Computed values

Formula & Space group & Theory & Calculated E_gap [eV] \\
\hline
Cr4N & Fdd2 & HISS & 0.0 \\